| Formula | Case | Theory | Remark | Energy change from the bare film (per pair of charges put on the faces, negative if favorable) [eV] |
|---|---|---|---|---|
| free-standing ZrO2 slab (parent phase: polar orthorhombic Pca21, orientation: (001), cation layers: 4) | polar axis along c, 1×2 supercell, 1 O²⁻ transferred from the negative to the positive surface per 53 Å² | r2SCAN on r2SCAN+rVV10 geometries | not checked against measurements; it may have no barrier to the lower form; rough, as the bare film leaves this phase; only metastable | 2.815 |